(100) orthorhombic Pt₂GeSi surface (Pmn2₁, no. 31), 3.6 Å film by LDA (remark: doubtful: it includes the strain energy of another functional's geometry) -> surface energy 1.24 J/m2
Mn2CoNi (P4/mmm), (110) surface, 4.0 Å film by MACE-MPA-0 (machine-learned potential) -> surface energy 1.72 J/m2
(10-10) rhombohedral PbCdTe₂ surface (R-3m, no. 166), 5.2 Å film by PBEsol (remark: doubtful: it includes the strain energy of another functional's geometry) -> surface energy 0.32 J/m2
AlSc2N3 (I4/mmm), (001) surface, 6.5 Å film by r2SCAN+rVV10 (remark: doubtful: it includes the strain energy of another functional's geometry) -> surface energy 1.32 J/m2